DFT results

When Pd8GeAs2 in C2/m is calculated with DFT (r2SCAN), the Pd 4d orbital occupancy per atom is 9.3, the Pd 4d-band center vs. E_F (occupied states) is -3.06 eV, the Ge 4s orbital occupancy per atom is 1.4, the Ge 4s-band center vs. E_F (occupied states) is -9.64 eV, the Ge 4p orbital occupancy per atom is 2.7 and the Ge 4p-band center vs. E_F (occupied states) is -4.16 eV.